First-principles data

Calculations on NiAgCuAl (space group Pmmm) (+1% biaxial strain in the (001) plane) with mBEEF yield a N(E) within ~0.2 eV of EF of 0.399 states/eV per atom, a Fermi velocity averaged over the Fermi surface of 6.198 10⁵ m/s, a total energy per atom referenced to zero strain of 2.066 meV/atom and an average in-plane normal stress (+ tensile, − compressive) of 2.046 GPa.
With DD-PBE0, we obtain for AlMg₂N₄Sb (space group #31) a calculated E_gap of 3.39 eV.